Simulation summary

| compound | space group | system | method | max. long-lived d moment (PM state) [μB] | largest instantaneous d-electron local moment [μB] |
|---|---|---|---|---|---|
| Pt$_{2}$Ni$_{3}$ | R$\bar{3}$m | - | PBEsol+DMFT | 0.480 | 1.059 |
| InCoTiS$_{3}$ | P2$_{1}$/m | - | PBEsol+DMFT | 1.143 | 1.705 |
| Sn$_{2}$TiO$_{4}$ | P4$_{2}$/mbc | Te-on-Ti substitution, 1 in 4 | PBEsol+DMFT | 0.000 | 1.178 |
| HfZr$_{2}$CrN$_{4}$ | I$\bar{4}$m2 | - | PBEsol+DMFT | 3.073 | 3.316 |